DFT results

Formula; System; Method; Remark; Result
H-terminated Si(111) with one H per top-layer Si atom; etch step (*Si)GeH3 + HF(g) → *SiH + GeH3F(g) (HF breaking the last Ge-Si back bond), 1.15 nm^2 surface supercell; ωB97M-V//r2SCAN+rVV10; not checked against measurements; "adsorption energy before reaction (negative if bound) -0.13 eV; reaction energy (from the separated reactants to the separated products) -0.02 eV; reaction energy (from the separated reactants to the adsorbed products, before desorption) -0.16 eV; desorption energy of the gaseous product 0.14 eV"
α-cristobalite SiO2(101) with 4.9 F per nm²; ligand transfer F* + AlCl(CH3)2 → CH3* + AlFCl(CH3), which hands CH3 to a top Si atom (originally bonded to 3 O and 1 F), 1.63 nm² cell; r2SCAN+rVV10; not checked against measurements; "adsorption energy before reaction (negative if bound) -0.59 eV; reaction energy (from the separated reactants to the separated products) -0.58 eV; reaction energy (from the separated reactants to the adsorbed products, before desorption) -1.23 eV; desorption energy of the gaseous product 0.65 eV"
bare ZrO2(-111) in the monoclinic phase; reaction MoO2Cl2 → MoO2Cl* + Cl* (dissociative adsorption), periodic surface cell, 1.33 nm²; ωB97M-V//r2SCAN+rVV10; not checked against measurements; "adsorption energy before reaction (negative if bound) -3.05 eV; reaction energy (from the separated reactants to the product) -2.98 eV; reaction energy (from the separated reactants to the product, at the best site found) -3.21 eV"
hydroxylated α-Al2O3(0001) with 15.3 bridging OH/nm²; reaction O-H* + Si(OEt)4 → O-Si(OEt)3* + EtOH (first ligand exchange), periodic surface cell, 1.37 nm²; HSE06-D3(BJ)//r2SCAN+rVV10; not checked against measurements; "adsorption energy before reaction (negative if bound) -1.17 eV; reaction energy (from the separated reactants to the separated products) -0.85 eV; reaction energy (from the separated reactants to the separated products, at the best site found) -1.02 eV; reaction energy (from the separated reactants to the adsorbed products, before desorption) -1.69 eV; desorption energy of the gaseous product 0.84 eV"
clean p(2×2)-reconstructed Ge(100) surface with buckled dimers; etch step CHF3(g) → CHF2 (on 1 Ge) + F (on 1 Ge) (CHF3 breaking its C-F bond), 1.28 nm^2 surface supercell; HSE06-D3(BJ)//r2SCAN+rVV10; not checked against measurements; "adsorption energy before reaction (negative if bound) -0.22 eV; reaction energy (from the separated reactants to the product) -1.13 eV"
F-terminated Si0.5Ge0.5(100)-(2×1) surface with one F per dimer atom; "etch step (*Si)GeF3 + F2(g) → *SiF + GeF4(g) (F2 breaking the last Ge-Si back bond; once the site has reacted with 2 F2), initial bond lengths at one Ge site: Ge–F 1.70, 1.74, 1.75 Å, Ge–Si 2.38 Å, cell area 1.22 nm²"; HSE06-D3(BJ)//r2SCAN+rVV10; "not checked against measurements; one random arrangement of the alloy"; "adsorption energy before reaction (negative if bound) -0.05 eV; reaction energy (from the separated reactants to the separated products) -6.23 eV"
F/NH-terminated β-Si3N4(0001) (6.0 F/nm², 6.0 NH/nm²); ligand transfer F* + Al(CH3)3 → CH3* + AlF(CH3)2, which hands CH3 to a top Si atom (originally bonded to 3 N and 1 F), 1.50 nm^2 surface supercell; rev-vdW-DF2//r2SCAN+rVV10; not checked against measurements; "adsorption energy before reaction (negative if bound) -0.59 eV; reaction energy (from the separated reactants to the separated products) -0.46 eV; reaction energy (from the separated reactants to the adsorbed products, before desorption) -0.88 eV; desorption energy of the gaseous product 0.41 eV"
bare amorphous InGaZnO4; "etch step *GaF2 + HF(g) → *GaF2-F + H (on 1 O) (HF splitting its H-F bond; once the site has reacted with 2 HF), 1.16 nm² cell"; r2SCAN+rVV10; "not checked against measurements; one patch of a glass that a learned potential made"; adsorption energy before reaction (negative if bound) -0.56 eV